- oxygen vacancy near the Al2O3/GaN(0001) interface, 1.1 Å into the amorphous Al2O3 from interface 2, the N face, (000-1), of GaN against Al2O3, at a site bonded to 3 Al: HSE06 (remark: one site in one model; the defect moves or rebonds away from this site; this method missed its lab check) transition level above valence band of GaN (+1/0) 1.43 eV, transition level below conduction band of GaN (+1/0) 1.78 eV, transition level above valence band of amorphous Al2O3 (+1/0) 2.75 eV, transition level below conduction band of amorphous Al2O3 (+1/0) 2.69 eV
- Ga dangling bond back-bonded to three N atoms near the interface of SiO2 on the polar faces of GaN, 0.6 Å into the GaN from interface 1, the Ga face, (0001), of GaN against SiO2: r²SCAN (remark: one site in one model; one charge is only metastable; the same calculation in HSE06 failed its lab check on Si and SiC) transition level above valence band of GaN (0/-1) 2.90 eV
- N vacancy near the interface of Si3N4 on polar GaN surfaces, 3.9 Å into the GaN from interface 1, the Ga face, (0001), of GaN against Si3N4, at a site bonded to 4 Ga: TASK (remark: one site in one model; one charge is only metastable; the same calculation in HSE06 missed its lab check) transition level above valence band of GaN (+3/+1) -0.05 eV, transition level above valence band of GaN (+2/+1) -0.14 eV
- Ga vacancy point defect near the junction of GaN(0001) and Al0.5Ga0.5N lattice-coherent with it in the plane, 6.0 Å into the Al0.5Ga0.5N from interface 2, the N face, (000-1), of GaN against Al0.5Ga0.5N, at a site bonded to 4 N: r²SCAN (remark: one site in one model; a metastable level in HSE06; the defect moves or rebonds away from this site; the same calculation in HSE06 missed its lab check) transition level above valence band of GaN (+3/+2) 0.20 eV